{"formula": "Te0.256W0.744S2", "sg": "#160", "case": "substitutionally disordered alloy", "xc": "r2SCAN+rVV10", "average volume per atom [A^3/atom]": 20.0}
{"formula": "SrAl2SiO3N2 (010)", "sg": "#19", "case": "outermost layer N (out of AlN), subsurface Al (out of AlN), Sr, O, AlON, SiO, SiO, AlON, O, Sr, AlN, AlN and Sr, from the bulk band edges", "xc": "r2SCAN", "VBM depth below vacuum [eV]": 5.81}
{"formula": "titanium(IV) carbonate", "sg": "#14", "xc": "r2SCAN", "energy above the ground-state hull [meV per atom]": 47, "atomization energy per atom [eV atom⁻¹]": 6.08, "density [g/cm³]": 2.67}
{"formula": "Sc4AsTe3", "sg": "Cmmm", "case": "(201) surface, ending in Sc over Sc2AsTe3", "xc": "r2SCAN", "vertical relaxation of surface scandium (negative towards the centre of the slab) [Å]": -0.41}